Simulation summary

With PET-OMat-S (machine-learned potential), we obtain for Rh8Al7Sb [#227] (far pair) a pair interaction energy (negative = attractive) of -0.173 eV.
With MACE-MPA-0 (machine-learned potential), we obtain for Hf12Ga3SiC8 [#12] (middle pair) a pair interaction energy (negative = attractive) of -0.190 eV.
With HSE, we obtain for Mg2Zn5FeSe4Te4 [#8] (close pair) (remark: doubtful: it includes the strain energy of another functional's geometry) a pair interaction energy (negative = attractive) of -0.133 eV.
With r²SCAN, we obtain for Y6Sc6ON11 [#2] (close pair) a pair interaction energy (negative = attractive) of 0.283 eV.
With r²SCAN, we obtain for In5SnSe6 [Cm] (middle pair) (remark: doubtful) a pair interaction energy (negative = attractive) of -0.184 eV.
Calculations on Au4MgIn7 [#227] (far pair) with TM (remark: doubtful: it includes the strain energy of another functional's geometry) yield a pair interaction energy (negative = attractive) of 0.126 eV.
Calculations on Ge14Sb2Se19 [#1] (middle pair) with HSE (remark: doubtful: it includes the strain energy of another functional's geometry) yield a pair interaction energy (negative = attractive) of 0.397 eV.
With r2SCAN+D3(BJ), we obtain for As14Be2Te19 [#1] (close pair) (remark: doubtful: the cells may differ in a second way, such as a distortion that only some of them made, so their differences needn't come from the stated change) a pair interaction energy (negative = attractive) of -2.152 eV.
Calculations on In2Ga13Al9N15P9 [Cm] (middle pair) with HSE (remark: doubtful: it includes the strain energy of another functional's geometry) yield a pair interaction energy (negative = attractive) of -1.500 eV.
With HSE06+D3(BJ), we obtain for Ta2PTe7I2 [#1] (close pair) (remark: doubtful: it includes the strain energy of another functional's geometry) a pair interaction energy (negative = attractive) of -0.672 eV.
Calculations on Nb10LiGa7 [#8] (close pair) with HSE (remark: doubtful: it includes the strain energy of another functional's geometry) yield a pair interaction energy (negative = attractive) of -1.084 eV.
With SCAN+rVV10, we obtain for In4Ga2B2As7N [#8] (middle pair) (remark: doubtful: it includes the strain energy of another functional's geometry) a pair interaction energy (negative = attractive) of -1.331 eV.